Relaxed structures from a DFT study of Ta on Si's site at the perfect screw dislocation in Si (Fd-3m)

They can include metastable forms and reference structures, such as a clean host or a free molecule. Learned potentials proposed many of the starting structures, and made any amorphous part.

The defect in the dipole's cell (Si575Ta, charge -1), relaxed in r2SCAN:
576
Lattice="20.3435 -18.8596 1.9249 19.8426 18.8596 -1.9245 0 0 15.3992" pbc="T T T"
Si 28.897 9.811 -0.964
Si 13.284 8.97 -0.691
Si 26.671 9.048 -0.739
Si 13.281 6.613 -0.627
Si 15.503 9.778 -0.551
Si 24.413 13.005 -0.579
Si 17.77 5.877 -0.462
Si 24.459 5.915 -0.54
Si 19.989 6.682 -0.454
Si 19.977 9.039 -0.495
Si 22.2 9.841 -0.539
Si 15.498 12.137 -0.517
Si 22.189 12.201 -0.485
Si 17.717 12.937 -0.442
Si 17.8 3.522 -0.323
Si 17.686 15.293 -0.31
Si 19.899 16.105 -0.289
Si 13.573 -0.453 0.048
Si 15.741 0.363 -0.03
Si 39.019 0.383 0.015
Si 19.825 18.457 -0.043
Si 5.587 0.442 0.081
Si 24.65 -3.526 0.394
Si 13.506 -2.812 0.358
Si 5.484 2.787 0.357
Si 34.48 3.463 0.393
Si 26.867 -2.727 0.536
Si 32.252 2.648 0.509
Si 11.32 -3.703 0.642
Si 7.717 3.511 0.606
Si 11.309 -6.022 0.715
Si 7.712 5.888 0.7
Si 29.156 -6.637 0.832
Si 30.022 6.645 0.824
Si 30.02 9.008 0.91
Si 9.057 -6.69 1.039
Si 9.926 6.661 1.046
Si 9.927 9.028 0.965
Si 27.859 3.468 1.052
Si 27.81 5.843 1.102
Si 31.366 -5.864 1.182
Si 12.163 9.771 1.188
Si 25.553 9.841 1.223
Si 31.35 -3.483 1.257
Si 29.149 -0.061 1.287
Si 12.207 2.679 1.348
Si 14.413 5.845 1.343
Si 25.547 12.208 1.294
Si 6.76 -2.665 1.377
Si 16.636 6.647 1.437
Si 23.337 6.699 1.393
Si 16.627 9.005 1.389
Si 23.325 9.058 1.366
Si 18.848 9.808 1.43
Si 14.375 12.931 1.393
Si 4.541 -3.49 1.499
Si 33.569 -2.762 1.541
Si 25.632 2.764 1.5
Si 14.43 3.487 1.49
Si 21.114 5.901 1.475
Si 18.836 12.164 1.476
Si 21.055 12.968 1.463
Si 10.285 -0.549 1.604
Si 18.927 2.736 1.633
Si 21.142 3.544 1.604
Si 21.021 15.323 1.606
Si 33.346 -0.407 1.779
Si 25.652 0.413 1.838
Si 23.444 -0.39 1.9
Si 2.178 0.414 1.908
Si 12.406 0.354 1.882
Si 19.002 0.385 1.898
Si 35.615 0.363 1.91
Si 16.792 -0.432 1.95
Si 6.67 -0.34 2.027
Si 19.143 -16.124 2.181
Si 21.357 -15.309 2.201
Si 21.291 -3.538 2.209
Si 16.835 -2.785 2.183
Si 21.344 -12.954 2.33
Si 19.096 -6.701 2.335
Si 21.316 -5.894 2.346
Si 14.622 -3.591 2.287
Si 23.507 -2.733 2.254
Si 35.636 2.707 2.259
Si 4.355 3.573 2.283
Si 16.871 -12.225 2.371
Si 23.564 -12.148 2.406
Si 16.875 -9.865 2.42
Si 23.569 -9.79 2.439
Si 19.098 -9.059 2.378
Si 14.632 -5.947 2.416
Si 14.646 -13.031 2.459
Si 25.799 -6.624 2.517
Si 10.153 -2.774 2.51
Si 12.413 -9.101 2.616
Si 25.79 -8.98 2.577
Si 12.417 -6.75 2.625
Si 28.049 -3.475 2.591
Si 31.153 3.487 2.555
Si 28.036 -5.848 2.706
Si 8.813 2.868 2.654
Si 31.144 5.849 2.694
Si 8.706 0.562 2.93
Si 28.897 9.817 2.886
Si 7.936 -5.869 3.03
Si 11.06 5.853 3.04
Si 32.506 -6.735 3.102
Si 28.899 2.885 3.064
Si 26.692 6.653 3.082
Si 26.677 9.027 3.104
Si 7.944 -3.499 3.152
Si 30.252 -2.728 3.23
Si 11.063 3.486 3.18
Si 13.287 6.635 3.227
Si 13.28 8.997 3.161
Si 24.459 5.909 3.306
Si 15.505 9.787 3.297
Si 22.196 9.836 3.305
Si 15.493 12.146 3.329
Si 24.409 12.996 3.258
Si 28.725 0.593 3.439
Si 24.482 3.551 3.42
Si 17.762 5.87 3.384
Si 19.984 6.676 3.389
Si 19.973 9.033 3.351
Si 22.186 12.194 3.36
Si 17.713 12.945 3.408
Si 34.702 -3.568 3.45
Si 3.388 -2.72 3.482
Si 15.57 2.698 3.471
Si 22.265 2.76 3.544
Si 17.788 3.513 3.52
Si 17.685 15.302 3.546
Si 36.914 -2.777 3.559
Si 19.897 16.108 3.567
Si 3.23 -0.379 3.821
Si 20.129 -0.404 3.84
Si 36.829 -0.423 3.779
Si 15.614 0.356 3.825
Si 22.331 0.409 3.799
Si 39.047 0.383 3.834
Si 19.809 18.459 3.83
Si 13.386 -0.459 3.928
Si 26.658 -0.377 3.873
Si 5.398 0.435 3.899
Si 32.489 0.369 3.9
Si 22.487 -16.095 4.099
Si 18.015 -15.349 4.138
Si 17.955 -3.57 4.123
Si 20.167 -2.756 4.1
Si 13.491 -2.805 4.205
Si 5.469 2.794 4.208
Si 18.001 -12.992 4.273
Si 24.686 -12.932 4.333
Si 20.222 -12.184 4.265
Si 20.22 -9.827 4.306
Si 22.442 -9.023 4.349
Si 15.758 -6.728 4.328
Si 22.438 -6.665 4.299
Si 17.976 -5.926 4.253
Si 24.634 -3.503 4.252
Si 34.515 3.488 4.251
Si 13.534 -12.245 4.432
Si 15.757 -9.086 4.361
Si 24.659 -5.862 4.399
Si 26.857 -2.705 4.395
Si 30.435 -0.595 4.387
Si 32.292 2.691 4.394
Si 26.91 -12.151 4.505
Si 13.538 -9.892 4.497
Si 26.914 -9.796 4.518
Si 11.266 -5.905 4.55
Si 11.259 -3.529 4.455
Si 7.656 3.684 4.493
Si 7.67 6.003 4.568
Si 29.152 -6.683 4.694
Si 30.018 6.656 4.684
Si 29.143 -9.042 4.765
Si 9.931 9.025 4.822
Si 30.02 9.017 4.759
Si 9.051 -6.677 4.894
Si 9.924 6.667 4.894
Si 31.405 -6.02 5.019
Si 27.79 5.916 5.016
Si 31.41 -3.699 5.096
Si 27.788 3.56 5.088
Si 12.164 9.77 5.065
Si 25.544 9.848 5.056
Si 25.536 12.209 5.137
Si 6.768 -2.697 5.198
Si 12.218 2.65 5.226
Si 14.413 5.833 5.192
Si 23.329 6.7 5.235
Si 16.627 9.003 5.236
Si 23.32 9.058 5.211
Si 4.545 -3.505 5.337
Si 14.44 3.47 5.344
Si 21.108 5.902 5.32
Si 16.636 6.643 5.287
Si 18.851 9.807 5.278
Si 18.838 12.166 5.323
Si 14.382 12.915 5.257
Si 21.06 12.972 5.311
Si 33.593 -2.804 5.392
Si 25.57 2.787 5.376
Si 21.131 3.547 5.447
Si 8.686 0.53 5.454
Si 18.918 2.736 5.477
Si 21.029 15.33 5.455
Si 6.563 -0.373 5.734
Si 33.659 -0.446 5.729
Si 18.987 0.384 5.717
Si 25.578 0.444 5.748
Si 16.793 -0.433 5.75
Si 23.392 -0.379 5.788
Si 2.178 0.412 5.805
Si 35.824 0.361 5.788
Si 12.307 0.324 5.875
Si 19.154 -16.126 6.023
Si 21.368 -15.318 6.046
Si 16.829 -2.784 6.023
Si 14.618 -3.593 6.131
Si 21.283 -3.536 6.063
Si 23.495 -2.723 6.117
Si 35.671 2.703 6.108
Si 4.353 3.571 6.139
Si 21.35 -12.961 6.178
Si 16.881 -12.214 6.223
Si 19.099 -9.054 6.231
Si 19.092 -6.698 6.19
Si 21.31 -5.891 6.2
Si 14.66 -13.015 6.321
Si 23.57 -12.159 6.256
Si 16.877 -9.857 6.273
Si 23.565 -9.803 6.288
Si 14.634 -5.948 6.257
Si 12.409 -9.089 6.44
Si 25.792 -9.023 6.422
Si 12.41 -6.732 6.428
Si 25.787 -6.662 6.361
Si 28.012 -3.523 6.432
Si 8.821 2.754 6.361
Si 31.126 3.478 6.426
Si 10.164 -2.884 6.502
Si 31.137 5.848 6.548
Si 28.014 -5.885 6.554
Si 28.893 9.82 6.737
Si 10.27 -0.577 6.778
Si 30.415 -0.636 6.806
Si 7.919 -5.867 6.886
Si 11.044 5.846 6.886
Si 26.647 6.745 6.944
Si 32.508 -6.738 7.005
Si 7.914 -3.5 7.029
Si 30.265 -2.943 6.974
Si 28.905 2.76 6.999
Si 11.031 3.478 7.003
Si 13.286 8.965 7.013
Si 26.655 9.087 6.956
Si 13.283 6.609 7.074
Si 15.506 9.774 7.149
Si 24.414 13.001 7.112
Si 17.771 5.876 7.236
Si 24.437 5.936 7.162
Si 19.992 6.68 7.243
Si 19.978 9.038 7.203
Si 22.201 9.84 7.156
Si 15.5 12.133 7.187
Si 22.189 12.2 7.212
Si 34.702 -3.59 7.317
Si 3.405 -2.721 7.325
Si 15.591 2.706 7.332
Si 24.448 3.584 7.291
Si 17.718 12.936 7.261
Si 36.912 -2.783 7.421
Si 22.238 2.771 7.399
Si 17.804 3.521 7.377
Si 17.686 15.292 7.401
Si 19.898 16.105 7.417
Si 32.428 0.309 7.639
Si 13.58 -0.45 7.747
Si 3.349 -0.377 7.685
Si 20.06 -0.402 7.696
Si 26.642 -0.384 7.719
Si 36.861 -0.435 7.705
Si 15.751 0.364 7.67
Si 22.25 0.42 7.658
Si 39.05 0.383 7.72
Si 19.817 18.455 7.68
Si 5.579 0.44 7.782
Si 28.755 0.549 7.92
Si 22.483 -16.094 7.96
Si 18.037 -15.34 7.985
Si 17.942 -3.565 7.972
Si 20.152 -2.754 7.951
Si 18.013 -12.986 8.122
Si 20.23 -12.181 8.111
Si 22.437 -6.666 8.148
Si 17.967 -5.922 8.105
Si 24.636 -3.51 8.096
Si 13.508 -2.809 8.057
Si 5.48 2.785 8.058
Si 34.523 3.47 8.088
Si 24.687 -12.933 8.193
Si 20.223 -9.826 8.154
Si 15.753 -9.082 8.213
Si 22.443 -9.023 8.197
Si 15.748 -6.725 8.181
Si 24.658 -5.868 8.242
Si 26.853 -2.706 8.248
Si 32.305 2.648 8.211
Si 13.526 -12.23 8.284
Si 13.525 -9.866 8.345
Si 11.322 -3.699 8.341
Si 7.714 3.507 8.308
Si 26.903 -12.134 8.404
Si 26.908 -9.784 8.397
Si 11.31 -6.018 8.414
Si 7.71 5.882 8.403
Si 29.148 -6.683 8.547
Si 30.021 6.672 8.536
Si 29.145 -9.043 8.621
Si 30.025 9.031 8.612
Si 9.057 -6.682 8.738
Si 9.928 9.014 8.674
Si 27.768 6.006 8.839
Si 9.926 6.65 8.75
Si 31.372 -5.941 8.894
Si 27.76 3.686 8.881
Si 12.166 9.754 8.899
Si 25.546 9.861 8.929
Si 31.357 -3.585 8.999
Si 12.209 2.68 9.049
Si 14.415 5.845 9.046
Si 25.544 12.221 8.995
Si 6.759 -2.666 9.075
Si 16.639 6.646 9.138
Si 23.329 6.71 9.103
Si 16.629 9.003 9.09
Si 23.321 9.068 9.069
Si 18.851 9.805 9.13
Si 14.377 12.915 9.104
Si 4.541 -3.493 9.195
Si 33.575 -2.812 9.246
Si 25.576 2.803 9.21
Si 14.432 3.487 9.191
Si 21.111 5.906 9.182
Si 18.837 12.162 9.178
Si 21.057 12.966 9.164
Si 10.289 -0.547 9.301
Si 18.927 2.738 9.341
Si 21.141 3.549 9.32
Si 21.021 15.321 9.309
Si 33.472 -0.471 9.586
Si 23.337 -0.377 9.618
Si 35.689 0.35 9.641
Si 2.172 0.412 9.62
Si 12.411 0.355 9.582
Si 18.997 0.389 9.624
Si 25.496 0.45 9.551
Si 16.79 -0.428 9.664
Si 6.668 -0.34 9.726
Si 19.154 -16.124 9.881
Si 21.365 -15.309 9.902
Si 21.28 -3.538 9.908
Si 16.837 -2.782 9.887
Si 21.346 -12.953 10.031
Si 19.093 -6.699 10.037
Si 21.311 -5.892 10.049
Si 14.624 -3.587 9.989
Si 23.487 -2.719 9.954
Si 35.654 2.699 9.964
Si 4.354 3.573 9.986
Si 16.883 -12.22 10.07
Si 23.564 -12.15 10.107
Si 16.878 -9.861 10.121
Si 23.566 -9.793 10.139
Si 19.1 -9.056 10.079
Si 14.635 -5.942 10.118
Si 14.66 -13.025 10.159
Si 25.79 -6.633 10.212
Si 10.156 -2.77 10.209
Si 31.166 3.483 10.243
Si 12.417 -9.088 10.317
Si 25.784 -8.987 10.277
Si 12.42 -6.74 10.326
Si 28.035 -3.502 10.282
Si 28.022 -5.867 10.402
Si 28.806 0.571 10.378
Si 8.812 2.867 10.354
Si 31.159 5.849 10.386
Si 8.706 0.561 10.628
Si 28.898 9.834 10.59
Si 7.935 -5.862 10.73
Si 28.916 2.869 10.71
Si 11.061 5.85 10.744
Si 32.511 -6.758 10.826
Si 26.675 6.724 10.827
Si 26.667 9.078 10.825
Si 7.946 -3.494 10.851
Si 30.237 -2.774 10.891
Si 11.062 3.483 10.882
Si 13.288 6.632 10.932
Si 13.281 8.993 10.872
Si 24.456 5.932 11.02
Si 15.507 9.782 11.001
Si 22.196 9.837 11.011
Si 15.495 12.139 11.038
Si 24.41 12.996 10.965
Si 17.763 5.871 11.088
Si 19.983 6.677 11.097
Si 19.974 9.034 11.055
Si 22.187 12.195 11.063
Si 17.714 12.942 11.111
Si 34.689 -3.589 11.171
Si 3.39 -2.724 11.183
Si 15.572 2.7 11.175
Si 17.79 3.514 11.227
Si 24.49 3.577 11.154
Si 36.9 -2.782 11.269
Si 22.276 2.769 11.263
Si 17.679 15.299 11.251
Si 19.893 16.107 11.269
Si 26.804 -0.308 11.391
Si 3.233 -0.382 11.526
Si 36.806 -0.432 11.545
Si 15.613 0.358 11.535
Si 19.811 18.458 11.544
Si 13.386 -0.457 11.632
Si 20.139 -0.396 11.574
Si 32.401 0.32 11.598
Si 5.399 0.435 11.601
Si 22.343 0.421 11.556
Si 39.03 0.379 11.567
Si 22.485 -16.096 11.805
Si 18.027 -15.348 11.838
Si 17.961 -3.565 11.826
Si 20.173 -2.749 11.808
Si 30.251 -0.561 11.781
Si 24.647 -3.475 11.934
Si 13.494 -2.801 11.907
Si 5.469 2.795 11.909
Si 34.513 3.478 11.941
Si 18.008 -12.99 11.975
Si 24.686 -12.932 12.035
Si 20.228 -12.18 11.966
Si 20.226 -9.821 12.007
Si 22.448 -9.012 12.049
Si 15.761 -6.723 12.03
Si 22.449 -6.652 11.998
Si 17.98 -5.92 11.956
Si 26.859 -2.633 12.048
Si 13.543 -12.239 12.128
Si 15.762 -9.081 12.061
Si 24.673 -5.838 12.093
Si 32.299 2.664 12.078
Si 26.909 -12.15 12.206
Si 13.544 -9.886 12.195
Si 26.913 -9.795 12.218
Si 11.261 -3.523 12.156
Si 7.656 3.686 12.194
Si 11.269 -5.897 12.25
Si 7.671 6.005 12.268
Si 29.152 -6.684 12.387
Si 30.038 6.668 12.375
Si 29.14 -9.041 12.467
Si 9.931 9.032 12.523
Si 30.029 9.025 12.452
Si 9.053 -6.664 12.595
Si 9.923 6.672 12.595
Si 31.393 -6.001 12.722
Si 27.824 5.899 12.693
Si 31.36 -3.682 12.805
Si 27.893 3.54 12.765
Si 12.16 9.786 12.768
Si 25.543 9.857 12.782
Si 6.769 -2.696 12.898
Si 12.216 2.649 12.927
Si 14.413 5.831 12.895
Si 16.628 9.002 12.94
Si 23.32 9.061 12.92
Si 25.535 12.215 12.851
Si 4.548 -3.506 13.04
Si 14.438 3.469 13.046
Si 21.11 5.905 13.028
Si 16.635 6.642 12.99
Si 23.33 6.704 12.951
Si 18.851 9.807 12.98
Si 18.841 12.165 13.024
Si 14.375 12.924 12.957
Si 21.062 12.971 13.013
Si 33.55 -2.808 13.093
Si 25.658 2.811 13.073
Si 8.687 0.531 13.152
Si 18.924 2.738 13.184
Si 21.138 3.549 13.16
Si 21.031 15.329 13.153
Si 6.567 -0.372 13.433
Si 18.992 0.387 13.439
Si 25.819 0.474 13.398
Si 33.454 -0.467 13.502
Si 16.797 -0.431 13.461
Si 23.558 -0.361 13.489
Si 35.672 0.335 13.524
Si 2.18 0.412 13.51
Si 12.302 0.324 13.577
Si 19.148 -16.127 13.733
Si 16.833 -2.782 13.726
Si 21.365 -15.315 13.751
Si 14.621 -3.59 13.833
Si 21.308 -3.52 13.763
Si 23.53 -2.711 13.815
Si 35.634 2.688 13.818
Si 4.353 3.576 13.839
Si 21.354 -12.956 13.881
Si 16.881 -12.214 13.922
Si 19.103 -9.048 13.931
Si 19.103 -6.69 13.89
Si 21.324 -5.88 13.9
Si 14.662 -13.021 14.016
Si 23.576 -12.145 13.956
Si 16.882 -9.855 13.973
Si 23.58 -9.784 13.988
Si 14.637 -5.944 13.958
Si 12.415 -9.081 14.138
Si 25.811 -8.987 14.117
Si 12.414 -6.726 14.127
Si 25.826 -6.612 14.053
Si 28.066 -3.385 14.076
Si 8.821 2.754 14.06
Si 31.146 3.498 14.076
Si 28.061 -5.791 14.228
Si 10.164 -2.883 14.203
Si 31.155 5.855 14.237
Ta 29.458 -0.228 14.382
Si 10.266 -0.577 14.48
Si 29.056 2.447 14.499
Si 7.919 -5.865 14.59
Si 30.358 -2.618 14.625
Si 11.043 5.848 14.584
Si 26.683 6.691 14.642
Si 32.497 -6.717 14.706
Si 7.915 -3.499 14.731
Si 11.03 3.479 14.703
Si 34.681 -3.581 15.012
Si 3.408 -2.72 15.026
Si 15.588 2.705 15.031
Si 24.487 3.558 14.987
Si 36.894 -2.78 15.12
Si 22.269 2.765 15.097
Si 31.98 0.307 15.322
Si 22.341 0.413 15.343
Si 3.36 -0.377 15.382
Si 20.121 -0.4 15.389
Si 26.945 -0.41 15.437
Si 36.815 -0.429 15.395
Si 22.483 -16.092 15.662
Si 18.01 -15.354 15.689
Si 17.955 -3.56 15.671
Si 20.169 -2.751 15.65
Si 18.002 -12.997 15.823
Si 20.222 -12.187 15.811
Si 22.445 -6.67 15.846
Si 17.974 -5.917 15.804
Si 24.691 -12.926 15.893
Si 20.222 -9.83 15.853
Si 15.758 -9.076 15.911
Si 22.444 -9.025 15.896
Si 15.754 -6.72 15.88
Si 24.669 -5.876 15.94
Si 13.534 -12.221 15.977
Si 13.533 -9.861 16.041
Si 26.907 -12.121 16.102
Si 26.916 -9.767 16.093
Si 29.148 -9.009 16.312
